Simulation summary

Interstitial rhodium in alpha-Al₂O₃ (space group R3̄c) (charge +1, spin 1, about S6 symmetry, nucleus: Al with 6 O at 1.85 to 1.97 Å, 6.61 Å from the atom with the most spin, mean of 6 alike) was studied in r2SCAN on HSE06 geometries (remark: the isotropic part lacks core polarization), where its isotropic hyperfine parameter a for ²⁷Al equals 0.54 MHz and its ²⁷Al dipolar hyperfine coupling b (A_∥ = a_iso + 2b) equals 0.11 MHz. Y on Al's site next to a vacancy of Al in wurtzite AlN (space group P63mc) (charge 0, spin 3/2, about Cs symmetry, nucleus: Al with 4 N at 1.87 to 1.89 Å, 1.87 Å from the atom with the most spin, mean of 2 alike) was studied in r2SCAN on HSE06 geometries (remark: the isotropic part lacks core polarization), where its isotropic hyperfine parameter a for ²⁷Al equals -9.63 MHz and its ²⁷Al dipolar hyperfine coupling b (A_∥ = a_iso + 2b) equals 0.30 MHz.